Formula; System; Method; Remark; Free energy difference at 25 °C between the two points that fix the ωB97M-V barrier (upper minus lower) [kJ mol⁻¹]
scission of the Si–N bond in a corner Si(NH2)-NH moiety of the Si4(NH)6 cage, a molecular model of silicon nitride with H substituents at the remaining corners, by H3PO4 in an aqueous medium; 3 further explicit waters, etchant at 1 mol/L, direct path with no adduct; B3LYP-D4/C-PCM; "this method missed its lab check; ωB97M-V's Si-N barriers are far below those from measured etch rates"; 25.2
the aqueous cleavage of the Al-O bond of Al(OH)F(H2O)-OAl(OH)2(H2O) (a cluster model of Al2O3) by water; 3 further explicit waters, in pure water, hydrolysis; B3LYP-D4/C-PCM; "this method missed its lab check; the metal has fewer neighbors than in many solids, so may react far more easily than its film; the metal may hold too few waters; ωB97M-V's barriers on metals are below measured ones; forms with a further bridge, which can be much lower, were left out"; 34.8
Ge-Ge bond-breaking attack of H2F3⁻(aq) on the Ge(GeH3)(OH)2-GeH3 cluster model of germanium; 3 further explicit waters, etchant at 1 mol/L, associative path; B3LYP-D4/C-PCM; "this method missed its lab check; ωB97M-V's barriers for Ge and SiGe are far above those from measured etch rates"; 124.3
Si–Si bond oxidation in Si(SiH3)(OH)2-SiH3 (Si cluster model) by aqueous HO2⁻; 3 further explicit waters, etchant at 1 mol/L, multistep oxidation; B3LYP-D4/C-PCM; this method missed its lab check; 44.8
the aqueous cleavage of the Si-O bond of Si(OSi(OH)3)2F-OSi(OH)3 (a cluster model of SiO2) by H3PO4; 3 further explicit waters, etchant at 1 mol/L, associative path; B3LYP-D4/C-PCM; this method missed its lab check; 47.8
aqueous ring-opening hydrolysis of Si(OH)2NH(SiH2NH) (a cluster representing silicon nitride) via H3PO4-assisted Si–N cleavage at Si(OH)2-NH; 3 further explicit waters, etchant at 1 mol/L, associative path; B3LYP-D4/C-PCM; "this method missed its lab check; ωB97M-V's Si-N barriers are far below those from measured etch rates"; 5.1
reaction in water in which the ClO⁻ anion oxidizes the Ge–H bond of the Ge cluster model GeH(GeH3)2-H; 3 further explicit waters, etchant at 1 mol/L, one-step oxidation; B3LYP-D4/C-PCM; "this method missed its lab check; B3LYP-D4 and ωB97M-V disagree, so the saddle may be misplaced; ωB97M-V's barriers for Ge and SiGe are far above those from measured etch rates"; 92.0
the aqueous cleavage of the Si-H bond of Si(GeH3)2F-H (a cluster model of SiGe) by HF; 3 further explicit waters, etchant at 1 mol/L, associative path; B3LYP-D4/C-PCM; this method missed its lab check; 76.8
Si–O bond cleavage in SiH2(OH)–OSiH3 (hydrogen silsesquioxane cluster model) by F⁻ in aqueous solution; 3 further explicit waters, etchant at 1 mol/L, associative path; B3LYP-D4/C-PCM; "this method missed its lab check; rough, as its top isn't a saddle"; 68.6
aqueous cleavage of the Si-O bond of SiF2-O in the ring SiF2O(SiH2O)4 (a cluster model of SiO2) by HF2⁻; 3 further explicit waters, etchant at 1 mol/L, associative path; B3LYP-D4/C-PCM; this method missed its lab check; 35.7
the aqueous cleavage of the Si-H bond of Si(SiH3)F2-H (a cluster model of silicon) by water; 3 further explicit waters, in pure water, associative path; B3LYP-D4/C-PCM; this method missed its lab check; 68.6
Si-Si bond cleavage in Si(SiH3)3-SiH3 (a cluster model of silicon) by F⁻ in aqueous solution; 3 further explicit waters, etchant at 1 mol/L, direct path with no adduct; B3LYP-D4/C-PCM; this method missed its lab check; 158.2
aqueous cleavage of the Si-O bond of Si((CH2)3NH2)(OH)2-OSiH3 (a cluster model of a low-k film or a silane's monolayer) by water; 3 further explicit waters, in pure water, associative path; B3LYP-D4/C-PCM; this method missed its lab check; 74.0
aqueous oxidation of the Si-Si bond of SiH3-SiH3 (a cluster model of silicon) by peracetic acid with HF; 3 further explicit waters, etchant at 1 mol/L, its parts already together, one-step oxidation; B3LYP-D4/C-PCM; this method missed its lab check; 108.0
breaking of the W-O bond in a cluster model of WO3, WO2(OH)-OWO2OH, on reaction with OH⁻ in the aqueous phase; no further explicit waters, etchant at 1 mol/L, hydrolysis; B3LYP-D4/C-PCM; "this method missed its lab check; the metal has fewer neighbors than in many solids, so may react far more easily than its film; the metal may hold too few waters; with so few waters the separated reactants lie too high, so the etchant seems too reactive; ωB97M-V's barriers on metals are below measured ones; forms with a further bridge, which can be much lower, were left out"; 28.8
splitting of Si(OSiH3)2(SiH3)-SiH3 (a cluster standing in for silicon buried under its native oxide film) at its Si-Si bond by HF2⁻ dissolved in water; 3 further explicit waters, etchant at 1 mol/L, associative path; B3LYP-D4/C-PCM; "this method missed its lab check; B3LYP-D4 and ωB97M-V disagree, so the saddle may be misplaced"; 90.4
Ge–S bond cleavage in GeH2(OH)-SGeH3 (a cluster model of GeS2) by HF in aqueous solution; 3 further explicit waters, etchant at 1 mol/L, associative path; B3LYP-D4/C-PCM; this method missed its lab check; 73.8
H3O⁺-assisted hydrolysis of InCl2(H2O)–SbH2 (a cluster mimicking InSb) at the In–Sb bond in water; 3 further explicit waters, etchant at 1 mol/L, hydrolysis; B3LYP-D4/C-PCM; "this method missed its lab check; the metal has fewer neighbors than in many solids, so may react far more easily than its film; the metal may hold too few waters; ωB97M-V's barriers on metals are below measured ones"; 102.6
H2SO4-mediated Si–O bond hydrolysis in Si(OH)F2–OSiH3 (SiO2 cluster model) in water; 3 further explicit waters, etchant at 1 mol/L, its parts already together, associative path; B3LYP-D4/C-PCM; this method missed its lab check; 48.5
aqueous cleavage of the Si-C bond of Si(OH)3-CH2SiH3 (a cluster model of SiC or SiCO) by water (helped by NH3); 3 further explicit waters, etchant at 1 mol/L, associative path; B3LYP-D4/C-PCM; this method missed its lab check; 149.2
hydrolytic Si–N scission by the acid H3O⁺(aq) in a Si(NH2)2F-NHSiH3 cluster representing silicon nitride; no further explicit waters, etchant at 1 mol/L, associative path; B3LYP-D4/C-PCM; "this method missed its lab check; probably overstates the barrier, as another protonated group would leave first; a lower path may exist; with so few waters the separated reactants lie too high, so the etchant seems too reactive; ωB97M-V's Si-N barriers are far below those from measured etch rates"; 127.9
Si–Si bond cleavage by aqueous HF2⁻ at the (100)-like Si(OH)F-Si edge site of the H-terminated Si10 cage cluster; 3 further explicit waters, etchant at 1 mol/L, associative path; B3LYP-D4/C-PCM; this method missed its lab check; 44.1
Al–O bond cleavage in Al(OH)F(H2O)-OAl(OH)2(H2O) (a cluster model of Al2O3) by H3PO4 in aqueous solution; 3 further explicit waters, etchant at 1 mol/L, a path on which the metal first binds the new group; B3LYP-D4/C-PCM; "this method missed its lab check; the metal has fewer neighbors than in many solids, so may react far more easily than its film; the metal may hold too few waters; ωB97M-V's barriers on metals are below measured ones; forms with a further bridge, which can be much lower, were left out"; 45.2
the aqueous oxidation of the Ge-Si bond of GeH(GeH3)(SiH3)-SiH3 (a cluster model of SiGe) by H2O2; 3 further explicit waters, etchant at 1 mol/L, multistep oxidation; B3LYP-D4/C-PCM; "this method missed its lab check; ωB97M-V's barriers for Ge and SiGe are far above those from measured etch rates"; 126.2